Simulation summary

With B3LYP-D4/C-PCM, we obtain for the third transition state in the aqueous cleavage of the Si-N bond of Si(NH2)2(OH)-N(SiH3)2 (a cluster model of silicon nitride) by acid hydrolysis with H3O⁺ (3 further explicit waters, etchant at 1 mol/L, associative path; at this point: Si-O forms) an interatomic distance r(Si-N) for the bond to the departing group of 1.765 Å, a magnitude of the unstable-mode frequency of 82 1/cm, a d(Si–O) of the forming bond of 2.419 Å and a bond angle between the attacking and departing groups of 178 deg. With B3LYP-D4/C-PCM, we obtain for the second transition state in the aqueous cleavage of the Si-N bond of Si(OH)3-NH2 (a cluster model of silicon nitride) by two HF (3 further explicit waters, etchant at 1 mol/L, its parts already together, associative path; at this point: Si-N breaks) an interatomic distance r(Si-N) for the bond to the departing group of 2.921 Å and a magnitude of the unstable-mode frequency of 50 1/cm. Calculations on the third transition state in the aqueous cleavage of the Si-N bond of Si(NHSiH3)2F-NHSiH3 (a cluster model of silicon nitride) by H2F3⁻ (3 further explicit waters, etchant at 1 mol/L, associative path; at this point: Si-N breaks) with B3LYP-D4/C-PCM yield an interatomic distance r(Si-N) for the bond to the departing group of 2.556 Å and a magnitude of the unstable-mode frequency of 138 1/cm. Calculations on the intermediate in the aqueous cleavage of the Si-N bond of Si(OH)3-N(SiH3)2 (a cluster model of silicon nitride) by water (helped by NH4⁺) (3 further explicit waters, etchant at 1 mol/L, associative path; at this point: adduct) with B3LYP-D4/C-PCM yield an interatomic distance r(Si-N) for the bond to the departing group of 1.986 Å. Calculations on the first transition state in the aqueous cleavage of the Si-N bond of Si(OSi(OH)3)(OH)2-NHSiH3 (a cluster model of nitride with silica on it) by HF2⁻ (3 further explicit waters, etchant at 1 mol/L, associative path; at this point: Si-F forms) with B3LYP-D4/C-PCM yield an interatomic distance r(Si-N) for the bond to the departing group of 1.707 Å, a magnitude of the unstable-mode frequency of 130 1/cm, a d(Si–F) of the forming bond of 2.346 Å and a bond angle between the attacking and departing groups of 78 deg. Calculations on the second intermediate species in Si–N bond rupture through attack of NH2O⁻ on Si(OH)3-NHSiH3 (a molecular model of silicon nitride) in aqueous medium (3 further explicit waters, etchant at 1 mol/L, associative path; at this point: adduct) with B3LYP-D4/C-PCM yield an interatomic distance r(Si-N) for the bond to the departing group of 2.035 Å. With B3LYP-D4/C-PCM, we obtain for the first intermediate in the aqueous cleavage of the Si-N bond of Si(NH2)3-NHSi(NH2)3 (a cluster model of silicon nitride) by water (3 further explicit waters, in pure water, associative path; at this point: adduct) an interatomic distance r(Si-N) for the bond to the departing group of 1.751 Å, an internuclear separation R(Si–O) of the new bond of 1.728 Å and an angle between the newly formed bond and the leaving-group bond of 97 deg. Calculations on the second transition state in the aqueous cleavage of the Si-N bond of Si(NH2)3-NHSi(OH)3 (a cluster model of silicon nitride) by HF with H3O⁺ (3 further explicit waters, etchant at 1 mol/L, its parts already together, associative path; at this point: Si-O forms) with B3LYP-D4/C-PCM yield an interatomic distance r(Si-N) for the bond to the departing group of 1.768 Å, a magnitude of the unstable-mode frequency of 96 1/cm, a d(Si–O) of the forming bond of 2.551 Å and a bond angle between the attacking and departing groups of 76 deg. Calculations on the first intermediate in the aqueous cleavage of the Si-N bond of Si(NHSiH3)2(OH)-NHSiH3 (a cluster model of silicon nitride) by OH⁻ with N(CH3)4⁺ (3 further explicit waters, etchant at 1 mol/L, its parts already together, associative path; at this point: adduct) with B3LYP-D4/C-PCM yield an interatomic distance r(Si-N) for the bond to the departing group of 1.755 Å. With B3LYP-D4/C-PCM, we obtain for the SiCN cluster model Si(OH)3-N(CH3)2 in the intermediate state of its Si–N bond-breaking reaction with OH⁻ in water (3 further explicit waters, etchant at 1 mol/L, associative path; at this point: adduct) an interatomic distance r(Si-N) for the bond to the departing group of 2.149 Å. With B3LYP-D4/C-PCM, we obtain for the fourth transition state in the aqueous cleavage of the Si-N bond of Si(NH2)3-N(SiH3)2 (a cluster model of silicon nitride) by H2SO4 (3 further explicit waters, etchant at 1 mol/L, its parts already together, associative path; at this point: Si-O forms) an interatomic distance r(Si-N) for the bond to the departing group of 1.745 Å, a magnitude of the unstable-mode frequency of 44 1/cm, a d(Si–O) of the forming bond of 2.840 Å and a bond angle between the attacking and departing groups of 74 deg. With B3LYP-D4/C-PCM, we obtain for the third transition state in the aqueous cleavage of the Si-N bond of Si(NH2)3-NH2 (a cluster model of silicon nitride) by HF with H3PO4 (3 further explicit waters, etchant at 1 mol/L, its parts already together, associative path; at this point: Si-O forms and H transfer) an interatomic distance r(Si-N) for the bond to the departing group of 1.889 Å, a magnitude of the unstable-mode frequency of 102 1/cm, a d(Si–O) of the forming bond of 2.883 Å and a bond angle between the attacking and departing groups of 81 deg. With B3LYP-D4/C-PCM, we obtain for the fourth transition state in the aqueous cleavage of the Si-N bond of Si(NH2)2F-NHSiH3 (a cluster model of silicon nitride) by HF (6 further explicit waters, etchant at 1 mol/L, associative path; at this point: 2 H transfers) an interatomic distance r(Si-N) for the bond to the departing group of 1.776 Å and a magnitude of the unstable-mode frequency of 722 1/cm. Calculations on the eighth intermediate in the aqueous cleavage of the Si-N bond of Si(NH2)3-N(CH3)SiH3 (a cluster model of SiCN) by water (helped by H3PO4) (3 further explicit waters, etchant at 1 mol/L, associative path; at this point: adduct) with B3LYP-D4/C-PCM yield an interatomic distance r(Si-N) for the bond to the departing group of 1.980 Å, an internuclear separation R(Si–O) of the new bond of 1.643 Å and an angle between the newly formed bond and the leaving-group bond of 90 deg. Calculations on the second intermediate in the aqueous cleavage of the Si-N bond of Si(CH3)(NH2)2-NHSiH3 (a cluster model of SiCN) by HF with H3O⁺ (3 further explicit waters, etchant at 1 mol/L, its parts already together, associative path; at this point: adduct) with B3LYP-D4/C-PCM yield an interatomic distance r(Si-N) for the bond to the departing group of 1.778 Å, an internuclear separation R(Si–F) of the new bond of 1.755 Å and an angle between the newly formed bond and the leaving-group bond of 88 deg. Calculations on intermediate 2 of Si(NHSiH3)2F-NHSiH3 + H2O (Si–N scission, HF-assisted, aqueous, silicon nitride cluster model) (3 further explicit waters, etchant at 1 mol/L, associative path; at this point: adduct) with B3LYP-D4/C-PCM yield an interatomic distance r(Si-N) for the bond to the departing group of 1.730 Å, an internuclear separation R(Si–O) of the new bond of 1.662 Å and an angle between the newly formed bond and the leaving-group bond of 121 deg. Calculations on the Si(NHSiH3)2(NH2)–NHSiH3 molecule in water (unreacted, with the bond to be attacked shown as a dash) with B3LYP-D4/C-PCM yield an interatomic distance r(Si-N) for the bond to the departing group of 1.724 Å. With B3LYP-D4/C-PCM, we obtain for the fourth intermediate in the aqueous cleavage of the Si-N bond of Si(NH2)3-NHSi(CH3)3 (a cluster model of SiCN) by H3PO4 (3 further explicit waters, etchant at 1 mol/L, associative path; at this point: adduct) an interatomic distance r(Si-N) for the bond to the departing group of 1.741 Å, an internuclear separation R(Si–O) of the new bond of 1.668 Å and an angle between the newly formed bond and the leaving-group bond of 118 deg. Calculations on the second transition state in the aqueous cleavage of the Si-N bond of Si(NH2)2(OH)-N(SiH3)2 (a cluster model of silicon nitride) by water (3 further explicit waters, in pure water, associative path; at this point: Si-N breaks and 2 H transfers) with B3LYP-D4/C-PCM yield an interatomic distance r(Si-N) for the bond to the departing group of 2.017 Å and a magnitude of the unstable-mode frequency of 547 1/cm. With B3LYP-D4/C-PCM, we obtain for TS3 for Si–N cleavage in Si(OH)3-NHSiF3 (Si3N4 cluster model) by HF2⁻ in water (3 further explicit waters, etchant at 1 mol/L, associative path; at this point: 2 H transfers) an interatomic distance r(Si-N) for the bond to the departing group of 1.929 Å and a magnitude of the unstable-mode frequency of 1016 1/cm. With B3LYP-D4/C-PCM, we obtain for the fourth intermediate in the aqueous cleavage of the Si-N bond of Si(NH2)2F-NHSiH3 (a cluster model of silicon nitride) by HF2⁻ (1 further explicit water, etchant at 1 mol/L, associative path; at this point: adduct) an interatomic distance r(Si-N) for the bond to the departing group of 1.985 Å.